First-principles data

Q: What does GGA-PBEsol give for a Sn dopant on a Mg site in normal spinel magnesium aluminium oxide (sublattice concentration 1/8) (remark: doubtful: two programs disagree under PBEsol)?
A: The ΔE_sub is 5.87 eV.